Computed values

Q: What does DD-r2SCAN give for a monovacancy paired with a monovacancy in diamond cubic Si [Fd-3m] (net magnetization 1 μB (q = +1), 0 μB (q = 0)) (remark: may be a broken-symmetry spin state; such values missed their lab check)?
A: The vertical optical emission energy, conduction band to defect, charge +1 before capture is 0.92 eV, the vertical photoionization energy for electron emission from charge state 0 is 1.06 eV, the vertical transition energy for radiative hole capture, initial charge state 0 is 0.09 eV and the E_opt (vertical), hole photoionization to the valence band from charge +1 is 0.23 eV.